Calculated properties

With r²SCAN+rVV10, we obtain for the reaction SiH2Cl* + H* → SiH2* + HCl(g) (elimination from an adsorbed fragment; the group's Cl leaves with the other site's H, and its Si atom bonds to that site) at the two atoms of one dimer (Si-SiH2Cl and Si-H) on otherwise H-terminated 3C-SiC(001)-(2×1) surface (1.52 nm² cell) (remark: not checked against measurements; a higher saddle may lie on the way; other bonds change too) an activation barrier of 2.75 eV and a reverse barrier from the adsorbed products of 0.27 eV.

Calculations on SiH3Cl* → SiH2Cl* + H* over RuSi(110) in the CsCl structure type, Ru/Si-terminated, carrying 6.2 CO/nm² (0.97 nm² cell) with RPBE//rev-vdW-DF2 (remark: it may split as it lands; the reactant is unbound in this method, so this means little) yield an energy barrier for the surface reaction from the adsorbed initial state of 0.67 eV.

With r²SCAN+rVV10, we obtain for wurtzite GaN with Ca on 16.7% of the cation sites and Hf on 16.7% of the cation sites ((0001) film at +2% biaxial strain, one quasi-random Ga32Ca8Hf8N48 cell, uniform polarization reversal through the layered hexagonal structure) (remark: this method missed its lab check; real films switch at far lower fields) an intrinsic switching field from the maximum slope of the energy path, forward of 21.5 MV/cm and an intrinsic coercive field from max. dE/dP along the path, backward switching of 21.6 MV/cm.

Calculations on the reaction Ge-O-H* + Sn(NMe2)4 → Ge-O-Sn(NMe2)3* + HNMe2 (next cycle's ligand exchange; following O-H* + GeCl4 → O-GeCl3* + HCl and then O-GeCl3* + H2O → O-GeCl2(OH)* + HCl and then O-GeCl2(OH)* + H2O → O-GeCl(OH)2* + HCl and then O-GeCl(OH)2* + H2O → O-Ge(OH)3* + HCl; the grafted Ge is bonded to one O of the surface) on α-cristobalite SiO2(101) with a single-silanol surface concentration of 4.9 × 10¹⁴ cm⁻² (1.63 nm² cell) with rev-vdW-DF2//r²SCAN+rVV10 (remark: not checked against measurements) yield a reactant adsorption energy (negative if bound) of -1.59 eV, an energy of the separated products relative to the separated reactants of -1.10 eV, a ΔE from infinitely separated reactants to infinitely separated products for the best of the sites tested of -1.36 eV, an energy change on going from infinitely separated reactants to surface-bound products, before any desorb of -1.87 eV and an energy change on desorption of the product molecule (adsorbed → gas) of 0.78 eV.

With binary-encounter-Bethe (BEB) theory on G0W0 levels//ωB97X-D3(BJ), we obtain for gaseous BMe2(StBu) (name: (tert-butanethiolato)dimethylborane) (remark: not checked against measurements) a rate coefficient for ionization by electron impact (Maxwell–Boltzmann distribution, k_BT_e = 2 eV) of 5.7e-16 m³/s, a rate coefficient for ionization by electron impact (Maxwell–Boltzmann distribution, k_BT_e = 3 eV) of 4.8e-15 m³/s, a rate coefficient for ionization by electron impact (Maxwell–Boltzmann distribution, k_BT_e = 5 eV) of 3.2e-14 m³/s and a rate coefficient for ionization by electron impact (Maxwell–Boltzmann distribution, k_BT_e = 10 eV) of 1.7e-13 m³/s.

With PBE0-D3(BJ)//ωB97X-D3(BJ), we obtain for the prereaction complex for the ligand exchange ReCl5(g) + AlI3(g) → ReCl4I(g) + AlClI2(g) (triplet) (remark: not checked against measurements; strong spin-orbit coupling is left out) an enthalpy change from the free reactants at 298 K of -63.1 kJ mol⁻¹.

Calculations on gallium-site titanium neighboring gallium-site silicon in beta-Ga2O3 (charge +1, spin 1/2, on the Ga site with 4 O at a mean 1.84 Å and the Ga site with 6 O at a mean 2.00 Å, about Cs symmetry, nucleus: Si with 4 O at 1.64 to 1.65 Å, part of the defect, 3.31 Å from the atom with the most spin) with PBEsol on HSE06 geometries yield a net spin within the atom's Voronoi cell of 0.001 electrons.

Calculations on hexafluorobutadiene adsorbed on Si0.5Ge0.5(100), with OH on each dimer's Si and H on its Ge, on alternate sides of the row (coverage 0.82 per nm², reacted: 1 of its C on 1 Ge, 1 of its C on 1 Si, inserted into a surface bond, and in the surface 1 Ge-Si bond opened) with r²SCAN+rVV10 (remark: not checked against measurements; one random arrangement of the alloy; other products may be lower) yield a reactive chemisorption energy, gas-phase reference (negative = exothermic) of -1.41 eV.

Calculations on the etch step (*N)2(*NH)SiH + H2O(g) → (*N)2SiH(OH)···*NH2 (H2O adding across the Si-N back bond (to *NH)) on β-Si3N4(0001) with 6.0 Si-H and 6.0 NH per nm² (1.50 nm² cell) with transition-state theory on RPBE//r²SCAN+rVV10 (remark: r2SCAN+rVV10 missed its lab check on barriers) yield a log10 reaction rate (s⁻¹ per free site, from gas, 1 Torr, 25 °C) of -26.5, a log10 reaction rate (s⁻¹ per free site, from gas, 1 Torr, 250 °C) of -14.4 and a log10 reaction rate (s⁻¹ per free site, from gas, 1 Torr, 600 °C) of -7.9.

Calculations on a single Ga adatom on Si(111), with one F on each top Si atom with transition-state theory on rev-vdW-DF2 with r²SCAN+rVV10's prefactor (remark: the same calculation in r2SCAN+rVV10 missed its lab check on barriers; an idealized termination; only a scale, as the barrier is under 3 kT) yield a k_hop per path along the easiest direction (T = 100 °C) of 7.2e+10 s⁻¹, a k_hop per path along the easiest direction (T = 250 °C) of 1.7e+11 s⁻¹ and a k_hop per path along the easiest direction (T = 400 °C) of 2.7e+11 s⁻¹.

With PBEsol on HSE06 geometries, we obtain for an O vacancy (charge +2; 3.3 Å into the amorphous Al2O3 from the interface; nearest its centre are Al at 2.1 Å, Al at 2.2 Å and O at 2.4 Å) in a stack of amorphous Al2O3 on amorphous In3GaZn2O8 (remark: atoms' shifts narrowly missed their lab check; one small model of the interface; includes a wider rearrangement of the stack) an initial-state Al 2p XPS shift produced by the defect at a single atomic site 3.0 Å from its center of 0.66 eV, an initial-state O 1s XPS shift produced by the defect at a single atomic site 3.2 Å from its center of 0.76 eV, an initial-state O 1s XPS shift produced by the defect at a single atomic site 3.5 Å from its center of -0.13 eV and an initial-state Al 2p XPS shift produced by the defect at a single atomic site 3.6 Å from its center of 0.30 eV.

With rev-vdW-DF2, we obtain for the reaction Ni(tmeda)Cl2* + Al(CH3)2* → Ni(tmeda)Cl* + Al(CH3)2Cl* on Al-terminated NiAl(100) (tmeda: tetramethylethylenediamine) (remark: this method puts whole depositions too far uphill) an energy of reaction with all species adsorbed separately of -0.14 eV.

With optB86b-vdW on r²SCAN geometries, we obtain for La migration by the vacancy mechanism in TiSi2 (space group Cmcm) (on Si's site, paired with a vacancy of Si, axes a < c < b) (remark: not checked against measurements; activation energies built on it missed their lab check) a migration barrier Em (∥ [100]) of 2.41 eV, an upper-bound migration barrier for diffusion in the (010) plane of 2.50 eV, an upper bound on the 3D migration barrier of 3.77 eV and a highest saddle-point energy for solute jumps, relative to the most stable solute–vacancy pair of 2.41 eV.

With optB88-vdW//rev-vdW-DF2, we obtain for the reaction CH3CNCH3* → CH3CNCH2* + H* on Al/Cu-terminated θ-CuAl2(101) (remark: the same calculation in rev-vdW-DF2 missed its lab check) an energy barrier for the surface reaction from the adsorbed initial state of 1.06 eV.

With PBEsol on r²SCAN geometries, we obtain for antimony diffusing by the vacancy mechanism in TiAl3 (space group I4/mmm) (on Al's site, paired with a vacancy of Al) (remark: not checked against measurements) a binding energy of the solute–vacancy pair (positive values mean binding) of 0.38 eV.

With r2SCAN, we obtain for a gallium vacancy near the interface of Al2O3 with the As-terminated (001) surface of In0.5Ga0.5As (2.4 Å into the In0.5Ga0.5As from interface 2, the lower As-terminated (001) face of In0.5Ga0.5As against Al2O3, at a site bonded to 4 As, Fermi level at the VBM of In0.5Ga0.5As, against α-Ga) (remark: one site in one model; not converged with the cell's size; not checked against measurements) a defect formation energy in charge state -2 of 3.73 eV and a defect formation energy in charge state -3 of 4.27 eV.

With DD-r²SCAN, we obtain for Re on Al's site in wurtzite AlN (space group P63mc) (net spin 5 μB at charge -1 and 4 μB at charge -2, in a metastable form at charge -2) a mass-weighted structural difference ΔQ = (Σ mi ΔR_i²)^½ between charge states -1 and -2 of 4.08 amu^½ Å and a largest single-atom relaxation between charge states -1 and -2 of 0.27 Å.

With PBEsol ΔSCF on r²SCAN+rVV10 geometries, we obtain for a surface W atom (bonded to 10 W, and to In of the adsorbate; level with the adsorbate-free surface's top heavy atom; one of 3 alike) beside the adsorbed product of the step InMe3 → InMe2* + Me* on pristine W(110) (coverage 0.88 per nm²) (remark: its lab check passed, but had no case like this; the product may have lower forms) a W 4f7/2 BE (vs. EF, one-point calibration to experiment) of 31.18 eV and a W 4f7/2 CLS relative to the substrate component of -0.21 eV.

Calculations on an In atom (bonded to 5 O at 2.07 to 2.25 Å) in non-crystalline In-Ga oxide of metal composition In:Ga = 2:1 (defect-free, quenched sample 6) with LAK on r²SCAN geometries (remark: such values missed their lab check, which had only other elements; a learned potential made the glass; the sign means little, as η is near 1) yield a ¹¹⁵In quadrupolar coupling constant C_Q of -174 MHz.

With LDA, we obtain for a bilayer of H-MoSTe (S-Mo-Te from the bottom) on H-MoSTe (Te-Mo-S from the bottom) sliding from AbA BcB to AbA CaC stacking (sites lettered from the bottom, anions in capitals) (remark: not checked against measurements; rough, as the gap is nearly or fully closed; the LDA lacks long-range dispersion) an interlayer binding energy of 14.53 meV/Å^2.

Calculations on the reaction ZrI3* + F* + SiI4(g) → ZrI4* + SiFI3(g) at a top Zr atom (originally bonded to 6 F) on beta-ZrF4 (-111) (1.80 nm² cell) with HSE06-D3(BJ)//r²SCAN+rVV10 (remark: not checked against measurements) yield a reaction energy of the ligand uptake step of 0.57 eV.

With r²SCAN+rVV10, we obtain for a top In atom (originally bonded to 3 O and 3 F) carrying 2 OiPr (the surface has 2 F fewer) on fluorinated bixbyite In2O3(111) with 3.4 F/nm² (1.78 nm² cell) an atomic charge of In from Bader analysis of 1.97 e, a sum of the Bader charges of the ligands of -1.25 e, an outward shift of the In atom of 0.10 Å, a shortest bond length between the In atom and the surface of 2.12 Å and a number of bonds still linking the In atom to the surface of 4.

With HSE06, we obtain for a missing indium atom near the interface of In0.5Ga0.5As coherently grown on InP(001) (0.8 Å into the InP from interface 1, at a site bonded to 2 As + 2 P) (remark: one site in one model; one charge is only metastable; the defect moves or rebonds away from this site; not converged with the cell's size; this method missed its lab check) a +2/+1 CTL relative to the InP VBM of 0.11 eV, a thermodynamic transition level (+2/+1), energy below the conduction band edge of InP of 1.21 eV, a +1/0 CTL relative to the In0.5Ga0.5As VBM of 0.81 eV, a thermodynamic transition level (+1/0), energy below the conduction band edge of In0.5Ga0.5As of -0.29 eV, a +1/0 CTL relative to the InP VBM of 1.27 eV and a thermodynamic transition level (+1/0), energy below the conduction band edge of InP of 0.05 eV.

With r2SCAN, we obtain for a Ga atom (bonded to 4 O; 2.41 Å from the defect) at interstitial H (charge -1; as a hydroxyl; nearest metals Ga at 2.4 Å, In at 2.4 Å, Ga at 2.5 Å, Zn at 2.6 Å and Ga at 2.7 Å) in amorphous In-Ga-Zn oxide (In:Ga:Zn = 1:4:1) (remark: such values missed their lab check; a learned potential made the glass; metals trap two of the electrons, and in HSE06 such forms are almost never as stable as charge +1) a quadrupole interaction constant C_Q of the ⁷¹Ga nucleus of -16.2 MHz and an EFG tensor asymmetry of 0.09.

Calculations on an O atom (neighbours Zn at 1.95 Å (which has 4 O), Zn at 1.98 Å (4 O), In at 2.04 Å (5 O), Zn at 2.06 Å (4 O); 3.08 Å from the defect) at an O vacancy with one H 3.9 Å away (charge -1; as H on metal; the missing O was bonded to 1 In and 3 Zn; the metals nearest to the vacant site are In at 1.7 Å, Zn at 1.8 Å, In at 2.4 Å, In at 2.5 Å and Zn at 3.2 Å) in non-crystalline In-Zn oxide of metal composition In:Zn = 1:2 with LAK on r²SCAN geometries (remark: such values missed their lab check; a learned potential made the glass; it may ionize in a larger cell; metals trap two of the electrons, and in HSE06 such forms are almost never as stable as charge +1; includes a lasting rearrangement of the glass; the sign means little, as η is near 1) yield a ¹⁷O quadrupolar coupling constant C_Q of 3.22 MHz and an EFG tensor asymmetry of 0.92.

Calculations on interstitial hydrogen in amorphous indium tin zinc oxide (In:Sn:Zn = 3:1:2) (mean over samples) with DD-PBE0 (remark: a learned potential made the glass; not checked against measurements; some of its traps are shallow in r2SCAN, and may ionise in a larger cell) yield a thermodynamic (+1/-1) level measured downwards from the conduction band minimum, with the site optimized separately for each charge state of -0.45 eV.

With r2SCAN, we obtain for the 12 O atoms (those within 4 Å of the defect) at interstitial H (charge -1; as H on metal; nearest metals Zn at 1.8 Å, In at 1.8 Å, Zn at 3.2 Å, Ga at 3.4 Å and Ga at 3.7 Å) in amorphous In-Ga-Zn-O (In:Ga:Zn = 4:1:1) (remark: not checked against measurements; a learned potential made the glass; usually not the lowest form at this charge; includes a lasting rearrangement of the glass; without the cell's charged background, about 0.2 eV higher per unit of positive charge) a mean initial-state ΔEB(O 1s) relative to the same atoms with no defect of 0.06 eV.

With r²SCAN ΔSCF on r²SCAN+rVV10 geometries, we obtain for a Ti atom (bonded to 4 O) of intact adsorbed Ti(OiPr)4 on pristine Ir(111) (coverage 0.63 per nm²) (remark: not checked against measurements; less sure for a transition metal in a compound) a core-level Ti 2p3/2 binding-energy shift (relative to Ti bonded to 4 O in gaseous Ti(OiPr)4, after adding the adsorbate-free surface's work function) of -0.58 eV, an initial-state part of the Ti 2p3/2 shift (relative to Ti bonded to 4 O in gaseous Ti(OiPr)4, after adding the adsorbate-free surface's work function) of 2.63 eV and a final-state (screening) part of the Ti 2p3/2 shift (relative to Ti bonded to 4 O in gaseous Ti(OiPr)4, after adding the adsorbate-free surface's work function) of -3.21 eV.

Calculations on Ge diffusion along the coincidence interface of Cu(111) with Ti-terminated TiN(111) (matched at 4:3 surface cells, rotated by 30°, TiN strained by -2.4% and -2.4%) with RPBE (remark: the same calculation in r2SCAN missed its lab check; an idealized interface; may depend on the cell's width) yield a diffusion barrier of the Ge interstitial or interstitialcy along [-101] of 0.47 eV and a diffusion barrier of the Ge interstitial or interstitialcy along [1-21] of 0.47 eV.

Calculations on interstitial H near the interface of amorphous La2O3 on amorphous SiO2 (4.2 Å into the amorphous SiO2 from interface 1, bonded to 1 O at charge +1, bonded to 1 Si at charge -1) with HSE06 (remark: one site in one model; a metastable level; not converged with the cell's size; its depth differs with its charge; this method missed its lab check) yield an ε(+1/0) − E_VBM, a-La2O3 of 4.38 eV, a thermodynamic transition level (+1/0), energy below the conduction band minimum of amorphous La2O3 of 0.34 eV, an ε(+1/0) − E_VBM, a-SiO2 of 6.39 eV and a thermodynamic transition level (+1/0), energy below the conduction band minimum of amorphous SiO2 of 1.08 eV.

With ωB97M-V//ωB97X-D3(BJ), we obtain for the metathesis reaction HfH2I2 + AlH3 → HfH3I + AlH2I in the gas phase (remark: not checked against measurements) a ΔH of reaction at 298 K of 47.7 kJ mol⁻¹, a Gibbs free energy of reaction at 100 °C and 1 bar of 42.5 kJ mol⁻¹, a Gibbs free energy of reaction at 200 °C and 1 bar of 40.6 kJ mol⁻¹, a Gibbs free energy of reaction at 300 °C and 1 bar of 38.6 kJ mol⁻¹ and a Gibbs free energy of reaction at 400 °C and 1 bar of 36.6 kJ mol⁻¹.

With LC-ωPBE-D3(BJ)/SMD//B3LYP-D4, we obtain for the reaction of F⁻(aq) with the low-k SiOCH model cluster Si(CH3)(OH)2-OSiH3 that breaks the Si–O bond (no further explicit waters, etchant at 1 mol/L, associative path) (remark: this method missed its lab check; with so few waters the separated reactants lie too high, so the etchant seems too reactive) a G_rel of the reactant complex (RC) at 25 °C, with the infinitely separated reactants set to zero of -34.7 kJ mol⁻¹, a free energy of the Si–F bond-forming transition state TS1 relative to the isolated reactants at 25 °C of -1.1 kJ mol⁻¹, a Gibbs energy of the addition intermediate at 25 °C measured from the isolated reactants of -22.1 kJ mol⁻¹, a ΔG‡(TS2) with respect to the separated reactants for Si–O bond scission at 25 °C of 7.8 kJ mol⁻¹ and a relative free energy of the product complex (PC) at 25 °C, with the sum of the isolated reactants set to zero of -22.0 kJ mol⁻¹.